Relaxed structures from a DFT study of a Ga vacancy near the interface of SiO2 on GaN(1-100)

They can include metastable forms and reference structures, such as a clean host or a free molecule. Learned potentials proposed many of the starting structures, and made any amorphous part.

A periodic cell (Ga79H4N80O70Si35, charge +2, net moment 1 μB), relaxed in r2SCAN:
268
Lattice="12.7344 0 0 0 10.3688 0 -0.7418 0.9081 25.2844" pbc="T T T"
Ga 1.406 2.776 0.407
N 10.837 4.785 0.451
N 1.518 9.997 0.509
N 1.351 4.716 0.593
N 4.541 4.842 0.586
Ga 1.408 8.01 0.558
N 12.312 1.897 0.716
N 7.676 4.641 0.711
Ga 10.909 7.874 0.679
Ga 7.731 8.054 0.675
N 10.852 9.821 0.699
Ga 4.542 2.881 0.76
Ga 10.745 2.939 0.816
Ga 4.537 8.067 0.799
N 4.649 10.019 0.797
N 7.73 10.035 0.887
Ga 7.666 2.75 1.017
Ga 12.56 0.084 1.463
Ga 12.502 5.428 1.528
Ga 2.987 0.274 1.648
N 2.87 2.23 1.607
Ga 6.123 5.446 1.645
Ga 9.267 5.416 1.597
Ga 2.929 5.456 1.559
N 9.305 7.337 1.648
N 12.56 7.4 1.557
N 2.909 7.399 1.656
N 6.156 7.392 1.668
Ga 9.353 0.2 1.767
Ga 6.149 0.272 1.831
N 6.04 2.213 1.837
N 9.349 2.154 1.774
N 12.496 4.873 3.323
N 12.521 9.972 3.348
Ga 2.907 2.874 3.43
N 2.947 4.809 3.405
N 9.313 4.772 3.435
Ga 12.518 7.962 3.425
N 6.119 4.811 3.488
Ga 2.918 8.008 3.486
Ga 6.144 8.002 3.519
Ga 9.336 7.969 3.498
N 9.334 9.916 3.547
N 2.953 9.97 3.461
Ga 9.385 2.822 3.602
Ga 6.099 2.863 3.614
N 6.136 9.951 3.605
Ga 1.29 5.392 4.301
Ga 10.973 5.363 4.321
Ga 1.328 0.21 4.353
Ga 4.511 0.246 4.434
Ga 10.951 0.262 4.39
N 4.475 2.202 4.439
Ga 4.509 5.441 4.386
Ga 7.741 5.416 4.397
N 1.352 7.379 4.424
N 4.521 7.386 4.419
N 7.735 7.361 4.433
N 10.937 7.359 4.4
Ga 7.756 0.237 4.457
N 1.514 2.115 4.499
N 10.85 2.122 4.503
N 7.711 2.191 4.454
Ga 1.315 2.849 6.247
Ga 10.921 2.814 6.222
N 1.339 4.79 6.198
N 4.528 4.791 6.238
N 7.733 4.777 6.247
N 10.914 4.777 6.215
Ga 1.348 8 6.247
Ga 10.936 7.992 6.229
N 10.938 9.935 6.244
N 1.344 9.955 6.224
Ga 4.508 2.837 6.256
Ga 7.744 2.821 6.276
Ga 4.521 8.013 6.254
Ga 7.739 8.005 6.259
N 4.519 9.967 6.27
N 7.74 9.957 6.289
Ga 2.92 5.427 7.127
Ga 6.136 5.419 7.141
Ga 9.34 5.408 7.146
Ga 12.489 5.415 7.141
Ga 2.918 10.609 7.144
Ga 6.129 10.607 7.141
Ga 12.501 10.598 7.149
N 2.924 2.191 7.176
N 6.12 2.192 7.172
N 9.317 2.187 7.226
N 12.495 2.18 7.192
N 2.935 7.38 7.218
N 6.12 7.372 7.176
N 9.34 7.362 7.172
N 12.517 7.365 7.223
Ga 9.354 10.608 7.151
Ga -0.259 2.835 8.99
Ga 2.932 2.841 8.973
Ga 6.145 2.839 8.984
Ga 9.319 2.832 9.029
N -0.24 4.788 9.014
N 2.929 4.795 8.988
N 6.143 4.79 9.007
N 9.331 4.781 9.018
Ga 6.127 8.005 8.996
Ga 9.352 8.007 8.983
N -0.235 9.953 9.015
N 2.933 9.967 9.016
N 6.129 9.958 8.994
N 9.332 9.962 9.011
Ga -0.213 8.002 9.053
Ga 2.928 8.014 9.053
N 1.348 2.175 9.894
N 4.541 2.179 9.895
Ga 4.533 5.438 9.867
Ga 7.749 5.402 9.93
Ga 1.344 5.452 9.914
N 7.738 7.355 9.879
Ga 1.331 10.589 9.898
Ga 4.547 10.599 9.853
Ga 7.727 10.625 9.864
Ga 10.916 10.608 9.922
N 7.708 2.206 9.979
N 10.907 2.195 9.973
Ga 10.908 5.408 9.958
N 4.53 7.391 9.998
N 10.928 7.362 9.975
N 1.378 7.4 10.104
Ga 1.32 2.896 11.647
Ga 7.769 8.018 11.647
Ga 4.553 2.878 11.664
N 1.343 4.84 11.749
N 4.535 4.816 11.697
N 7.695 9.967 11.693
Ga 7.716 2.846 11.814
Ga 10.915 2.852 11.792
N 7.77 4.783 11.822
N 10.892 4.796 11.829
Ga 4.545 7.974 11.84
Ga 10.935 7.997 11.785
N 1.36 9.918 11.811
N 4.532 9.936 11.781
N 10.926 9.949 11.759
Ga 1.369 7.974 12.014
Ga 2.936 10.717 12.374
N 2.931 2.223 12.543
N -0.185 2.148 12.64
Ga 6.151 10.601 12.594
Ga 9.31 10.59 12.613
N 6.073 2.149 12.741
N 9.315 2.149 12.672
Ga 6.132 5.343 12.661
Ga 2.955 5.398 12.684
N 6.231 7.337 12.651
N 9.296 7.426 12.679
Ga -0.252 10.562 12.734
Ga -0.244 5.367 12.789
Ga 9.337 5.441 12.831
N -0.266 7.326 12.941
N 3.084 7.377 13.116
H 9.341 2.42 13.658
Si 2.874 2.841 14.209
O 2.905 4.422 14.192
O 5.929 4.394 14.21
O 9.03 9.781 14.199
Si 0.019 2.751 14.276
O -0.149 4.337 14.288
Si 6.366 7.838 14.297
Si 9.197 8.193 14.273
O 6.036 9.517 14.271
O -0.179 9.626 14.3
Si 5.734 2.818 14.36
Si 12.145 8.095 14.548
O 9.512 5.112 14.615
O 1.495 2.238 14.79
O 4.249 2.26 14.819
Si 3.577 7.507 14.873
O 7.813 7.594 14.939
H 5.278 9.738 14.859
O 5.157 7.079 15.012
O 10.588 7.834 14.967
O 11.619 1.933 15.078
O 6.629 2.099 15.46
O 3.723 9.039 15.557
O 2.753 6.528 15.829
O 0.126 7.39 15.797
Si 9.358 4.737 16.176
O 7.896 4.108 16.401
Si 11.364 2.327 16.629
O 10.391 3.583 16.631
Si 7.287 2.694 16.822
O 8.273 1.478 17.137
Si 3.843 9.25 17.241
O 0.048 2.759 17.252
O 9.527 5.886 17.297
Si 0.038 7.62 17.419
O 10.793 1.07 17.456
Si 2.737 6.467 17.478
O 2.69 10.334 17.534
O 0.296 9.21 17.595
O 3.616 7.777 17.859
O 5.23 9.727 17.942
O 1.219 6.657 17.977
O 6.35 2.999 18.076
O 3.391 5.15 18.127
Si 9.365 1.076 18.224
O 11.431 7.276 18.218
Si 1.375 10.04 18.454
Si 10.076 6.524 18.678
Si 0.419 2.564 18.817
O 9.055 9.999 18.786
O 0.811 1.026 19.072
O 1.612 3.547 19.138
O 4.126 2.811 19.239
O 8.92 7.501 19.23
Si 3.103 4.05 19.307
O 9.376 2.216 19.376
Si 5.705 2.594 19.495
O 1.833 9.052 19.615
Si 5.602 9.887 19.565
O 11.903 2.97 19.733
O 6.014 1.053 19.82
Si 8.537 8.923 19.862
O 10.415 5.559 19.958
O 6.914 9.019 19.989
Si 10.589 2.384 20.446
O 4.29 9.558 20.471
O 6.289 3.461 20.733
O 3.3 7.19 20.708
O 3.235 4.638 20.792
Si 2.905 8.738 20.76
O 10.935 0.904 20.961
O 8.159 5.276 21.187
O 5.513 5.92 21.186
O 9.376 9.164 21.25
Si 9.756 5.046 21.359
O 10.099 3.461 21.548
Si 6.651 4.816 21.539
Si 3.907 5.923 21.46
O 12.034 8.93 21.747
Si 10.728 9.904 21.793
O 2.056 8.984 22.097
O 10.338 5.741 22.738
Si 0.587 9.19 22.747
O 3.479 5.89 23.03
O 0.409 10.795 23.031
O 6.593 4.702 23.16
O 10.63 10.432 23.327
O 2.758 11.152 23.758
O 8.403 0.983 23.872
O 8.23 6.579 23.918
O 5.558 11.153 23.87
Si 1.224 1.215 24.148
Si 9.83 6.482 24.1
O 5.613 6.874 24.148
O 0.52 8.348 24.12
O 1.014 2.799 24.156
Si 6.848 5.86 24.255
Si 4.015 6.665 24.335
O 10.372 7.952 24.343
Si 9.936 0.993 24.392
H 7.129 8.8 24.446
Si 4.107 1.291 24.463
O 4.085 2.888 24.518
O 3.448 8.141 24.505
Si 6.957 1.294 24.564
O 10.715 2.545 24.641
O 7.01 2.866 24.706
H 0.609 6.05 24.943

A periodic cell (Ga79H4N80O70Si35, charge +3), relaxed in r2SCAN:
268
Lattice="12.7344 0 0 0 10.3688 0 -0.7418 0.9081 25.2844" pbc="T T T"
N 10.879 4.708 0.393
Ga 10.87 2.747 0.551
N 1.414 4.763 0.638
N 4.578 4.85 0.618
Ga 10.929 7.932 0.631
Ga 1.415 8.041 0.585
N 10.849 9.881 0.639
N 1.472 10.026 0.6
Ga 1.438 2.82 0.669
N 7.714 4.616 0.686
Ga 7.736 8.026 0.721
Ga 4.599 2.894 0.777
Ga 4.551 8.072 0.799
N 4.622 10.021 0.831
Ga 7.728 2.706 0.917
N 7.695 9.986 0.904
N 12.511 2.136 1.328
Ga 12.48 5.409 1.4
Ga 12.522 0.23 1.48
Ga 9.337 5.36 1.524
Ga 6.173 5.429 1.636
Ga 2.977 5.49 1.58
N 9.345 7.307 1.621
N 12.556 7.385 1.575
Ga 9.352 0.211 1.711
Ga 2.987 0.287 1.687
N 2.992 2.24 1.679
N 9.402 2.156 1.712
N 2.925 7.427 1.678
N 6.163 7.376 1.684
Ga 6.144 0.276 1.834
N 6.115 2.212 1.822
N 12.512 5.012 3.303
N 2.981 4.821 3.429
N 9.348 4.78 3.409
Ga 12.537 7.992 3.418
N 12.528 9.974 3.376
Ga 9.405 2.84 3.489
Ga 2.956 2.876 3.482
N 6.158 4.811 3.488
Ga 2.946 8.026 3.5
Ga 6.16 8.007 3.525
Ga 9.349 7.966 3.46
N 9.355 9.92 3.521
N 2.966 9.984 3.502
Ga 6.157 2.871 3.585
N 6.152 9.956 3.614
Ga 1.362 5.417 4.336
Ga 10.943 5.395 4.343
Ga 10.969 0.224 4.385
Ga 1.344 0.258 4.373
N 7.779 2.191 4.446
Ga 4.554 5.449 4.4
Ga 7.771 5.425 4.388
N 1.362 7.392 4.424
N 4.545 7.396 4.428
N 7.766 7.37 4.421
N 10.958 7.372 4.393
Ga 7.777 0.232 4.454
Ga 4.537 0.253 4.459
N 10.808 2.114 4.526
N 1.517 2.15 4.493
N 4.553 2.208 4.46
Ga 1.355 2.855 6.243
N 1.366 4.803 6.196
N 4.562 4.802 6.24
N 7.767 4.789 6.232
N 10.944 4.794 6.204
Ga 10.96 8.001 6.249
N 1.368 9.97 6.229
N 10.958 9.952 6.239
Ga 7.779 2.84 6.271
Ga 10.956 2.845 6.261
Ga 4.557 2.854 6.277
Ga 1.372 8.015 6.266
Ga 4.55 8.023 6.273
Ga 7.764 8.014 6.263
N 4.547 9.975 6.282
N 7.765 9.967 6.28
Ga 2.957 5.44 7.145
N -0.21 2.192 7.18
N 2.964 2.199 7.168
N 6.169 2.2 7.165
N 9.354 2.194 7.203
Ga 6.17 5.433 7.155
Ga 9.358 5.425 7.163
Ga 12.522 5.432 7.16
N -0.196 7.38 7.217
N 2.958 7.391 7.21
N 6.154 7.384 7.169
N 9.366 7.375 7.164
Ga -0.204 10.604 7.175
Ga 2.948 10.614 7.167
Ga 6.155 10.613 7.164
Ga 9.369 10.606 7.167
Ga -0.226 2.84 9.009
Ga 6.176 2.849 9.002
Ga 9.35 2.842 9.047
Ga 2.962 2.851 8.993
N -0.217 4.793 8.998
N 2.955 4.801 8.978
N 6.174 4.797 8.993
N 9.358 4.787 9.004
Ga 6.15 8.014 9.015
Ga 9.375 8.014 9.002
N -0.199 9.964 9.012
N 2.959 9.971 9.008
N 6.149 9.967 8.991
N 9.359 9.971 8.996
Ga -0.18 8.013 9.078
Ga 2.958 8.022 9.073
N 1.375 2.176 9.874
N 4.571 2.185 9.868
Ga 4.563 5.443 9.883
Ga 7.772 5.409 9.948
Ga 1.37 5.457 9.923
N 7.766 7.36 9.868
Ga 1.381 10.589 9.947
Ga 4.56 10.603 9.904
Ga 7.746 10.626 9.885
Ga 10.944 10.61 9.93
N 7.743 2.211 9.957
N 10.935 2.198 9.957
Ga 10.933 5.414 9.968
N 4.556 7.393 9.982
N 10.954 7.367 9.962
N 1.402 7.402 10.09
Ga 1.368 2.871 11.659
Ga 4.565 2.85 11.678
N 1.36 4.825 11.727
N 4.562 4.8 11.682
Ga 7.776 8.028 11.663
N 4.541 9.95 11.736
N 10.95 9.946 11.738
N 7.729 9.975 11.677
Ga 7.72 2.836 11.833
Ga 10.94 2.849 11.803
N 7.787 4.775 11.802
N 10.911 4.793 11.812
Ga 10.956 7.995 11.795
N 1.395 9.924 11.791
Ga 4.579 8.006 11.858
Ga 1.409 7.991 12.042
N 2.955 2.207 12.522
N -0.163 2.139 12.62
N 6.247 7.329 12.625
Ga 9.329 10.582 12.614
N 6.092 2.138 12.722
N 9.337 2.145 12.658
Ga 2.984 5.404 12.665
Ga 6.15 5.375 12.668
N 9.318 7.418 12.663
Ga -0.218 10.547 12.717
Ga 6.159 10.549 12.68
Ga 2.975 10.627 12.671
Ga -0.216 5.363 12.778
Ga 9.345 5.44 12.824
N -0.243 7.316 12.922
N 3.095 7.363 13.098
H 9.363 2.416 13.644
Si 2.893 2.849 14.182
O 2.881 4.432 14.16
O 5.965 4.4 14.187
O 6.082 9.539 14.19
O 9.143 9.773 14.201
H 3.001 10.184 14.192
Si 0.035 2.739 14.266
Si 5.756 2.825 14.344
O -0.168 4.324 14.267
Si 6.367 7.965 14.279
Si 9.212 8.178 14.278
O -0.194 9.607 14.277
Si 12.155 8.071 14.54
O 9.488 5.027 14.585
O 1.513 2.253 14.776
O 4.271 2.318 14.818
Si 3.609 7.479 14.885
O 7.822 7.593 14.905
O 10.606 7.761 14.95
O 5.189 7.097 14.967
O 11.642 1.902 15.054
O 6.677 2.132 15.43
O 3.634 8.962 15.624
O 2.822 6.455 15.837
O 0.167 7.379 15.776
Si 9.37 4.702 16.162
O 7.904 4.123 16.474
Si 11.371 2.28 16.608
O 10.392 3.532 16.597
Si 7.286 2.688 16.823
O 8.265 1.465 17.122
O 0.05 2.712 17.245
O 9.611 5.877 17.238
Si 3.872 9.22 17.261
O 10.79 1.023 17.427
Si 0.085 7.606 17.399
Si 2.775 6.436 17.48
O 0.369 9.191 17.571
O 2.755 10.334 17.61
O 3.63 7.75 17.907
O 1.245 6.62 17.959
O 5.263 9.686 17.966
O 6.319 2.958 18.067
Si 9.362 1.059 18.196
O 3.423 5.129 18.162
O 11.465 7.301 18.198
Si 1.413 10.02 18.471
Si 10.108 6.535 18.625
Si 0.428 2.53 18.809
O 9.038 9.997 18.784
O 0.811 0.993 19.088
O 1.627 3.509 19.12
O 8.916 7.487 19.148
O 9.387 2.216 19.331
O 4.139 2.802 19.325
Si 3.105 4.033 19.329
Si 5.723 2.568 19.508
O 1.828 9.021 19.649
Si 5.62 9.866 19.574
O 11.92 2.952 19.729
O 6.039 1.031 19.844
Si 8.535 8.888 19.826
O 10.432 5.582 19.921
O 6.92 8.983 20.012
Si 10.583 2.387 20.414
O 4.303 9.559 20.493
O 6.341 3.445 20.735
O 3.177 4.653 20.812
Si 2.909 8.775 20.8
O 3.277 7.223 20.868
O 10.9 0.907 20.956
O 8.159 5.327 21.16
O 5.491 5.88 21.226
O 9.401 9.092 21.206
Si 9.758 5.063 21.305
O 10.079 3.483 21.487
Si 6.675 4.809 21.526
Si 3.887 5.901 21.5
O 12.048 8.97 21.763
Si 10.701 9.896 21.764
O 2.057 9.146 22.123
O 10.338 5.756 22.695
Si 0.576 9.28 22.76
O 3.497 5.823 23.09
O 0.304 10.864 23.114
O 6.678 4.701 23.164
O 10.526 10.391 23.299
O 2.631 0.871 23.845
O 8.202 11.01 23.823
O 8.262 6.65 23.946
O 5.426 11.057 23.892
Si 9.869 6.474 24.067
O 0.558 8.421 24.14
Si 1.1 1.276 24.246
Si 6.893 5.88 24.231
O 5.638 6.875 24.152
Si 9.741 1.003 24.26
O 10.054 2.583 24.336
Si 4.04 6.65 24.346
O 0.82 2.852 24.355
O 10.467 7.917 24.367
Si 6.856 1.165 24.532
Si 4.03 1.299 24.49
O 4.08 2.895 24.533
O 3.459 8.123 24.522
H 7.094 8.743 24.48
O 6.967 2.738 24.647
H 0.719 5.999 24.952

A periodic cell (Ga79H4N80O70Si35, charge +4, net moment 1 μB), relaxed in r2SCAN:
268
Lattice="12.7344 0 0 0 10.3688 0 -0.7418 0.9081 25.2844" pbc="T T T"
Ga 10.44 2.716 0.196
N 10.805 4.581 0.2
Ga 1.86 3.016 0.35
N 1.495 4.88 0.394
Ga 12.471 5.707 0.524
N 7.725 4.657 0.65
N 4.575 4.904 0.634
Ga 10.881 7.928 0.644
Ga 1.511 8.074 0.561
Ga 7.722 8.067 0.646
N 10.832 9.865 0.632
N 1.474 10.084 0.58
Ga 4.689 2.963 0.837
Ga 4.591 8.127 0.788
N 4.63 10.084 0.779
N 7.711 10.043 0.851
Ga 7.71 2.755 0.963
Ga 9.336 5.367 1.53
N 12.577 7.395 1.514
Ga 12.529 10.178 1.501
N 2.999 2.299 1.635
Ga 6.191 5.493 1.646
Ga 3.009 5.574 1.62
N 9.338 7.306 1.576
Ga 9.331 0.22 1.738
Ga 3.011 0.33 1.692
N 9.437 2.161 1.692
N 6.181 7.427 1.667
N 2.955 7.49 1.677
Ga 6.163 0.277 1.828
N 6.139 2.221 1.829
N 12.567 3.411 3.19
N 2.985 4.831 3.404
N 9.374 4.768 3.378
Ga 12.556 7.925 3.437
N 12.543 9.922 3.361
Ga 9.449 2.804 3.537
Ga 2.951 2.863 3.527
N 12.559 4.513 3.499
N 6.174 4.816 3.456
Ga 6.179 8.029 3.534
Ga 9.352 7.983 3.457
Ga 2.978 8.084 3.519
N 9.37 9.918 3.503
N 2.98 10.02 3.472
Ga 6.179 2.862 3.628
N 6.165 9.97 3.589
Ga 1.364 0.311 4.38
Ga 10.975 0.26 4.397
N 1.45 2.196 4.414
N 4.562 2.225 4.425
N 7.8 2.197 4.415
Ga 7.759 5.422 4.4
Ga 4.603 5.457 4.412
N 10.971 7.341 4.367
N 1.386 7.378 4.41
N 4.558 7.399 4.411
N 7.785 7.362 4.401
Ga 7.79 0.24 4.463
Ga 4.558 0.274 4.466
N 10.916 2.141 4.457
Ga 1.597 5.497 4.521
Ga 10.753 5.462 4.497
Ga 1.371 2.795 6.216
Ga 10.962 2.778 6.236
N 1.387 4.774 6.234
N 4.571 4.79 6.221
N 7.782 4.772 6.215
N 10.949 4.76 6.226
N 10.971 9.941 6.216
N 1.377 9.968 6.199
Ga 4.561 2.828 6.279
Ga 7.796 2.809 6.275
Ga 1.382 8.037 6.295
Ga 4.565 8.021 6.283
Ga 7.776 8.006 6.27
Ga 10.972 8.012 6.273
N 4.556 9.967 6.26
N 7.777 9.953 6.263
N 6.178 2.186 7.148
N -0.197 2.176 7.17
N 2.972 2.187 7.16
N 9.367 2.177 7.202
Ga -0.204 5.415 7.186
Ga 2.994 5.421 7.193
Ga 6.182 5.412 7.16
Ga 9.348 5.401 7.204
N -0.185 7.361 7.204
N 2.969 7.372 7.197
N 6.165 7.363 7.156
N 9.379 7.351 7.153
Ga -0.192 10.595 7.178
Ga 2.96 10.607 7.173
Ga 6.167 10.599 7.168
Ga 9.379 10.595 7.173
Ga -0.215 2.807 9.004
Ga 2.973 2.809 8.99
Ga 6.18 2.813 8.998
Ga 9.352 2.803 9.046
N -0.213 4.767 8.999
N 2.967 4.77 8.99
N 6.18 4.768 8.981
N 9.36 4.757 9.013
Ga 6.157 7.996 9.013
Ga 9.378 7.995 9.009
N -0.191 9.941 9.002
N 2.964 9.947 8.992
N 6.157 9.943 8.977
N 9.365 9.946 8.993
Ga -0.175 7.997 9.083
Ga 2.967 8.007 9.076
N 1.383 2.148 9.876
N 4.58 2.157 9.872
Ga 1.375 5.425 9.926
Ga 4.577 5.411 9.888
Ga 7.769 5.38 9.95
N 7.768 7.332 9.868
Ga 4.565 10.571 9.909
Ga 7.748 10.597 9.89
Ga 10.955 10.584 9.93
N 7.746 2.182 9.96
N 10.945 2.173 9.957
Ga 10.938 5.385 9.973
N 10.959 7.339 9.957
N 4.564 7.362 9.977
Ga 1.393 10.558 9.957
N 1.409 7.372 10.084
Ga 1.376 2.828 11.658
Ga 4.569 2.807 11.677
N 1.357 4.791 11.726
N 4.572 4.766 11.681
Ga 7.772 8.001 11.664
N 4.552 9.922 11.731
N 7.726 9.945 11.686
N 10.955 9.921 11.741
Ga 7.721 2.803 11.827
Ga 10.946 2.817 11.802
N 7.78 4.745 11.794
N 10.912 4.765 11.813
Ga 4.596 7.991 11.84
Ga 10.952 7.974 11.789
N 1.402 9.9 11.797
Ga 1.393 7.976 12.017
N 2.96 2.191 12.549
N -0.155 2.115 12.636
Ga 2.984 5.343 12.633
N 6.241 7.3 12.645
Ga 9.331 10.556 12.613
N 6.096 2.113 12.736
N 9.341 2.118 12.656
Ga 6.155 5.339 12.669
N 9.316 7.388 12.662
Ga -0.206 10.521 12.719
Ga 6.153 10.524 12.681
Ga 2.988 10.583 12.726
Ga -0.216 5.334 12.774
Ga 9.337 5.408 12.801
N -0.24 7.29 12.917
N 3.101 7.316 13.096
H 9.362 2.399 13.64
Si 2.906 2.841 14.193
O 2.911 4.43 14.174
O 5.959 4.387 14.204
O 6.038 9.519 14.214
O 9.152 9.745 14.206
Si 0.048 2.73 14.271
Si 5.761 2.807 14.343
O -0.17 4.313 14.278
Si 6.367 7.952 14.283
Si 9.215 8.149 14.273
O -0.193 9.584 14.289
Si 12.153 8.048 14.523
O 9.389 4.945 14.553
O 1.524 2.263 14.812
O 4.277 2.299 14.846
Si 3.601 7.358 14.812
O 7.819 7.582 14.913
O 10.609 7.72 14.945
O 5.18 7.117 15.024
H 3.396 9.755 15.034
O 11.668 1.89 15.077
O 6.689 2.118 15.434
O 3.588 8.966 15.618
O 0.174 7.369 15.773
O 2.805 6.454 15.856
Si 9.303 4.668 16.13
Si 11.33 2.276 16.604
O 10.313 3.492 16.584
O 7.856 4.115 16.57
Si 7.235 2.669 16.849
O 9.607 5.894 17.135
O 8.173 1.422 17.208
O -0.042 2.751 17.322
Si 3.884 9.217 17.35
O 10.748 1.001 17.402
Si 0.071 7.605 17.382
Si 2.759 6.419 17.493
O 0.357 9.191 17.576
O 2.751 10.324 17.6
O 3.656 7.727 17.884
O 1.242 6.646 17.978
O 5.272 9.691 18.011
O 6.214 2.921 18.063
Si 9.343 1.031 18.198
O 3.392 5.123 18.208
O 11.45 7.299 18.183
Si 10.081 6.518 18.529
Si 1.395 10.022 18.467
O 9.091 9.972 18.835
Si 0.377 2.529 18.859
O 0.809 0.993 19.089
O 8.891 7.451 19.098
O 1.564 3.528 19.162
O 9.393 2.175 19.347
O 4.067 2.776 19.381
Si 3.05 4.022 19.366
Si 5.66 2.558 19.519
O 1.849 9.04 19.645
Si 5.639 9.865 19.624
O 10.379 5.507 19.796
Si 8.546 8.838 19.815
O 6.012 1.035 19.902
O 11.916 2.867 19.877
O 6.938 8.978 20.036
Si 10.526 2.351 20.476
O 4.322 9.52 20.528
O 6.276 3.458 20.737
Si 2.903 8.782 20.812
O 3.118 4.639 20.858
O 3.201 7.216 20.891
O 8.081 5.365 21.053
O 10.764 0.908 21.157
Si 9.668 5.05 21.166
O 9.416 8.968 21.213
O 5.418 5.892 21.269
O 9.962 3.489 21.48
Si 6.623 4.831 21.494
Si 3.813 5.899 21.529
O 12.069 8.949 21.743
Si 10.675 9.805 21.791
O 2.068 9.195 22.139
O 10.259 5.791 22.542
Si 0.581 9.281 22.748
O 6.731 4.74 23.14
O 3.411 5.845 23.128
O 0.264 10.856 23.126
O 10.498 10.124 23.394
O 2.608 1.036 23.826
O 8.243 11.074 23.766
O 5.462 0.903 23.86
Si 9.775 6.408 23.927
O 8.22 6.78 23.882
O 5.6 6.887 24.115
O 0.549 8.416 24.137
Si 9.79 0.914 24.225
Si 1.056 1.314 24.217
Si 6.875 5.935 24.198
O 10.303 2.455 24.277
O 0.614 2.87 24.318
Si 4.013 6.687 24.352
H 7.026 8.81 24.419
Si 6.923 1.267 24.507
Si 4.034 1.42 24.474
O 4.06 3.022 24.54
O 10.661 7.671 24.474
O 3.44 8.164 24.525
O 7.227 2.833 24.662
H 1.035 6.134 24.748
